Si, Ge$_{\mathrm{Si}}$-N$_{\mathrm{i}}$ complex, charge 0, spin 1/2, about Cs symmetry, nucleus: Si with 4 Si at 2.33 to 2.36 Å, 3.73 Å from the atom with the most spin, mean of 2 alike / PBEsol on HSE06 geometries / Voronoi atomic spin population ρ 0.028 electrons